First-principles data

* L12 Pd3Sn (space group Pm-3m), Cr substituting for Sn, 1 in 8: r2SCAN+rVV10 (remark: doubtful: the moment doesn't fit the electron count, so bands are partly filled on this k-mesh) net spin moment of the cell 3.443 μB, largest spin moment on one atom 3.535 μB
* AuLa$_{2}$Ge (space group P4/mmm, No. 123), (110) face, film thickness 5.1 Å: r²SCAN theoretical band gap 0.0 eV